We ran HSE06 on a (V_O + 2H) defect near the interface of Al2O3 with the GaN(0001) substrate (1.1 Å into amorphous Al2O3 from interface 1 (Ga face, (0001), of GaN)) (remark: one site in one model; not checked against measurements) and found that its binding energy (positive if bound) relative to 2 separate atoms of interstitial H 5.1 Å into the amorphous Al2O3 (Fermi level at the CBM of GaN) is 1.23 eV.